DFT results

## Zn3Co4Mg (P4/mmm)
TM results
density of states within about 0.2 eV of the Fermi energy: 0.866 states/eV per atom
spin polarization near the Fermi level: -72.54 %
maximum atom-resolved spin moment: 1.521 μ_B

## Al3Y4N7 (R3m)
HSE results
calculated lowest direct bandgap: 1.962 eV
directionally averaged hole effective mass (harmonic mean): 0.460 m_e

## Nb4Hf (C2/m)
r2SCAN+SOC results
density of states within about 0.2 eV of the Fermi energy: 1.326 states/eV per atom

## Pt6ZnMg (Fm-3m), (111) in-plane biaxial strain of -2.4%
r²SCAN results
density of states within about 0.2 eV of the Fermi energy: 0.827 states/eV per atom
E(ε) − E(0): 23.75 meV per atom
mean in-plane stress σ∥ (positive = tensile): -11.36 GPa

## hexagonal InNi3, ε_[0001] = -2.4%, uniaxial
PET-OMat-S (machine-learned potential) results
E(ε) − E(0): 5.057 meV per atom
tension-positive uniaxial stress: -5.246 GPa

## NiPtCo6 (C2/m), ε_[100] = +2.4%, uniaxial
GGA-PBEsol results
magnetization M: 1.39 μB per atom

## AlScY2N4 (Pmmm)
HSE results
calculated energy band gap: 1.47 eV

## ZnLuF5 (C2/c)
GGA-PBEsol results
heat of formation: -3.24 eV/atom

## Al3In2AsSb4 (R3m)
PET-OMat-S (machine-learned potential) results
polycrystalline shear modulus in the Voigt-Reuss-Hill approximation: 23.76 GPa
VRH-averaged elastic modulus E: 60.67 GPa
second-order elastic constant C11: 80.79 GPa
second-order elastic constant C12: 29.85 GPa
second-order elastic constant C13: 24.14 GPa
second-order elastic constant C33: 90.13 GPa

## MoTi3Si4 (Pmmm), (001) in-plane biaxial strain of -1.5%
GGA-PBEsol results
calculated energy band gap: 0.00 eV

## Pd8Fe (I4/mmm)
GGA-PBEsol results
magnetization M: 0.64 μB per atom

## AlIn2CuO5 (P3m1)
RPA@r2SCAN results
heat of formation: -1.64 eV/atom

## Ge5Si5C2 (Cm), ε_[010] = +0.8%, uniaxial
GFN1-xTB (tight binding) results
density of states within about 0.4 eV of the Fermi energy: 0.159 states/eV per atom

## MnRb3Cl5 (I4/mcm), using the Cs3MnCl5 cell parameters
HISS results
maximum atom-resolved spin moment: 4.521 μ_B

## C20H17ClN2O4 (P1), at a pressure of 4 GPa
rVV10 results
calculated lowest direct bandgap: 2.933 eV

## Cr4W4Ta (I4/mmm), (001) in-plane biaxial strain of +1%
r²SCAN results
strain perpendicular to the (001) plane: -0.740 %